Calculations on c-Na3PSe4 with r²SCAN+rVV10 yield a maximum thickness-extensional electromechanical coupling k_t² of 23.6 %, a piezoelectric coefficient e33 along the direction of its maximum of 0.96 C/m2, a largest thin-film transverse piezoelectric coefficient e31,f of 1.43 C/m2, a maximum piezoelectric energy-harvesting FOM (e31,f)²/(ε_0ε_r) of 14.8 GPa, a hydrostatic piezoelectric charge coefficient of 0.0 pC/N and a largest squared coupling factor of the thickness-shear mode of 61.1 %.